When an excess Ru atom in non-crystalline La₂O₃ (averaged over the lowest-energy site in each cell) is calculated with DD-PBE0 on r2SCAN geometries (remark: not checked against measurements; a learned potential made the glass; this method may prefer other sites), the ε(+3/+4) − Ev is 1.58 eV. We ran PW6B95-D3(BJ)//ωB97X-D3(BJ) on the vapor-phase ligand redistribution TaCl₅ + Al(N(CH₃)₂)3 → Ta(N(CH₃)₂)Cl₄ + Al(N(CH₃)₂)2Cl (remark: not checked against measurements; a lower saddle may exist) and found that its singlet TS enthalpy at 298 K with respect to the isolated reactants (step 2 of 2) is -83.7 kJ/mol. We ran r2SCAN+rVV10 on cation-codoped polar orthorhombic Hf₀.₅Zr₀.₅O₂ containing Y (12.5% of cation sites) and Ta (12.5% of cation sites) (all stresses relaxed to zero, one SQS model Hf₁₂Zr₁₂Y₄Ta₄O₆₄, homogeneous (not domain-wall) switching with polar and spacer layers swapped) (remark: another path to the same state is lower) and found that its cell volume per cation at the saddle point is 36.10 Å3 and its calculated E_gap (at the transition state) is 4.57 eV. When Ti(cyclo[CCHCHCHCH])Cl3 adsorbed on Si-terminated C49-TiSi2(021) (axes a < c < b) is calculated with rev-vdW-DF2, the shortest interfacial C–Si bond, adsorbate C to surface Si is 1.90 angstrom, the longest Ti–C bond in the adsorbed species is 2.38 angstrom, the maximum C-C bond length within the adsorbate is 1.45 angstrom and the longest Ti–Cl bond in the adsorbed species is 2.24 angstrom. We ran r2SCAN+rVV10 on an unsupported (1̄01) nanosheet comprising 8 cationic layers of m-Hf₀.₅Zr₀.₅O₂ (P21/c) (hafnium planes alternating with zirconium planes, each surface carrying 1 NH in place of 1 O per 35 Å² cell) (remark: not checked against measurements; sensitive to the arrangement of H; the k-mesh can miss a band edge) and found that its mean IE of the two faces is 5.65 eV, its electron affinity E_vac − EC (avg. of both sides) is 1.92 eV and its calculated E_gap (counting any surface states) is 3.73 eV. We ran ωB97X-D3(BJ) on gaseous ScI⁻ (doublet, anion of: scandium monoiodide) and found that its Hirshfeld charge of the scandium atom is -0.56 e, its Hirshfeld charge of the iodine atom is -0.44 e, its Hirshfeld spin density on Sc is 0.99 and its Hirshfeld spin density on I is 0.01. We ran scalar-relativistic r2SCAN on an isolated pair of neutral S and Cs atoms (lowest electronic state found, relative to the separate atoms) (remark: not checked against measurements) and found that its interaction energy ΔE_int at 1.2 Å is 79.75 eV, its interaction energy ΔE_int at 1.3 Å is 53.71 eV, its interaction energy ΔE_int at 1.4 Å is 35.61 eV, its interaction energy ΔE_int at 1.5 Å is 23.44 eV, its interaction energy ΔE_int at 1.6 Å is 15.30 eV and its interaction energy ΔE_int at 1.8 Å is 5.806 eV. We ran r2SCAN+rVV10//rev-vdW-DF2 on the elementary step CH₃CH₂CH₃* + * → CH₃CH₂CH₂* + H* on Co(0001) (remark: the same calculation in rev-vdW-DF2 missed its lab check) and found that its activation energy from the adsorbed reactant is 0.94 eV and its TS energy vs. gas-phase reactant is 0.51 eV.